[DFT (r2SCAN)] Ba2HfMoO6 (Fm-3m): lattice parameter a = 8.205 Å, crystallographic density Dx = 7.758 g/cc, average distance from each atom to its closest neighbor = 2.203 Å
[rev-vdW-DF2] Cu2NCl (P-6m2): lattice parameter a = 3.449 Å, cell parameter along the c axis = 18.43 Å, crystallographic density Dx = 4.632 g/cc, average distance from each atom to its closest neighbor = 2.031 Å